{"formula": "Pm-3m BaZrO3(100) on P42/mnm GeO2(100)", "xc": "r2SCAN+rVV10 with HSE06 band edges", "valence offset (film less substrate) [eV]": 1.37, "conduction offset (film less substrate) [eV]": 2.30}